DFT results

crystal & space group & case & method & remark & isotropic ²⁹Si hyperfine coupling a [MHz] & axial ²⁹Si hyperfine coupling b (A∥ = a + 2b) [MHz] \\
\hline
beta-N$_{4}$Si$_{3}$ & - & iridium substituting for silicon, charge -1, spin 1, about Cs symmetry, nucleus: Si with 4 N at 1.67 to 1.79 Å, 2.8 Å from the atom with the most spin & HSE06 & the ground state is unsure; the isotropic part lacks core polarization & 4.43 & -0.79 \\
zinc-blende Si$_{0.5}$Ge$_{0.5}$ & - & gold substituting for silicon, an ordered alloy, charge +1, spin 1, about C1 symmetry, nucleus: Si with 4 Ge at 2.38 to 2.42 Å, 3.98 Å from the atom with the most spin & HSE06 & the ground state is unsure; the isotropic part lacks core polarization & -5.02 & -1.85 \\
4H-CSi & - & gold substituting for silicon, 4H polytype, charge -2, spin 1/2, on the hexagonal site of Si, about Cs symmetry, nucleus: Si with 4 C at 1.80 to 1.91 Å, 3.07 Å from the atom with the most spin, mean of 2 alike & DD-PBE0 on HSE06 geometries & the isotropic part lacks core polarization & -13.0 & -0.61 \\
Si & - & substitutional sulfur impurity adjacent to a substitutional platinum impurity, charge -1, spin 1/2, about Cs symmetry, nucleus: Si with 4 Si at 2.36 to 2.39 Å, 4.03 Å from the atom with the most spin, mean of 2 alike & r2SCAN on HSE06 geometries & this charge is never the stable one; rough, as it's sensitive to the k-mesh; the isotropic part lacks core polarization & -13.6 & -2.32 \\
hafnon (HfO$_{4}$Si) & - & yttrium substituting for hafnium adjacent to fluorine substituting for oxygen, charge -1, spin 1/2, about Cs symmetry, nucleus: Si with 3 O at 1.63 to 1.64 Å and 1 F at 1.95 Å, with the most spin & PBEsol on HSE06 geometries & this charge is never the stable one; the isotropic part lacks core polarization & -603 & -34.9 \\
O$_{4}$SiZr & I4$_{1}$/amd & fluorine substituting for oxygen, charge 0, spin 1/2, about Cs symmetry, nucleus: Si with 4 O at 1.63 to 1.64 Å, 3.65 Å from the atom with the most spin & HSE06 & this charge is never the stable one; the isotropic part lacks core polarization & -13.8 & -0.53 \\
α-quartz SiO2 & P3221 & B on Si's site next to Hf on Si's site, charge 0, spin 1/2, about C1 symmetry, nucleus: Si with 4 O at 1.61 to 1.63 Å, 3.89 Å from the atom with the most spin & PBEsol on HSE06 geometries & the isotropic part lacks core polarization & 1.30 & -0.17 \\
beta-Ga$_{2}$O$_{3}$ & - & titanium substituting for gallium adjacent to silicon substituting for gallium, charge +1, spin 1/2, on the Ga site with 4 O at a mean 1.84 Å and the Ga site with 6 O at a mean 2.00 Å, about Cs symmetry, nucleus: Si with 4 O at 1.64 to 1.65 Å, part of the defect, 3.31 Å from the atom with the most spin & r2SCAN on HSE06 geometries & the isotropic part lacks core polarization & -1.47 & -0.41 \\
N$_{2}$OSi$_{2}$ & Cmc2$_{1}$ & manganese substituting for silicon, charge -1, spin 2, about C1 symmetry, nucleus: Si with 1 O at 1.64 Å and 3 N at 1.67 to 1.74 Å, 3.13 Å from the atom with the most spin & r2SCAN on HSE06 geometries & the isotropic part lacks core polarization & -5.54 & -0.53 \\
hexagonal La$_{2}$O$_{3}$ & P$\bar{3}$m1 & zirconium substituting for lanthanum adjacent to silicon substituting for lanthanum, charge +1, spin 1/2, about Cs symmetry, nucleus: Si with 4 O at 1.64 to 1.70 Å, 1 Zr at 3.09 Å and 2 La at 3.23 Å, part of the defect, 3.09 Å from the atom with the most spin & HSE06 & this charge is never the stable one; the isotropic part lacks core polarization & -39.3 & -0.43 \\
AsGa & - & silicon substituting for gallium adjacent to nitrogen substituting for arsenic, charge 0, spin 1/2, about Cs symmetry, nucleus: Si with 1 N at 1.83 Å and 3 As at 2.45 to 2.46 Å, part of the defect and with the most spin & PBEsol on HSE06 geometries & this charge is never the stable one; probably depends on the cell's size; the isotropic part lacks core polarization & -255 & -1.68 \\